{"compound": "LuRu2", "space_group": "Fd-3m", "method": "DFT (r2SCAN)", "cell volume per atom [Å^3/atom]": 17}
{"compound": "Cd2Zn3Se5", "space_group": "I-4m2", "method": "DFT (r2SCAN)", "cell volume per atom [Å^3/atom]": 25}
{"compound": "Ti6Nb3NiPd2", "space_group": "Cmmm", "method": "DFT (r2SCAN)", "cell volume per atom [Å^3/atom]": 16}
{"compound": "In2Ga3As4Sb", "space_group": "R3m", "system": "-1% biaxial strain parallel to (0001)", "method": "PET-OMAD-S (machine-learned potential)", "cell volume per atom [Å^3/atom]": 26}
{"compound": "TeOSe", "space_group": "P2_1/m", "method": "rVV10", "cell volume per atom [Å^3/atom]": 21}
{"compound": "Ba3Ag2Cd2As4", "space_group": "P-3m1", "method": "MACE-MPA-0 (machine-learned potential)", "cell volume per atom [Å^3/atom]": 28}
{"compound": "BaYZn4", "space_group": "Immm", "method": "HISS", "remark": "doubtful: it relaxed to a cell whose proportions differ from the given one's by over 8%", "cell volume per atom [Å^3/atom]": 24}
{"compound": "La2AsO2", "space_group": "I4/mmm", "method": "WC", "cell volume per atom [Å^3/atom]": 21}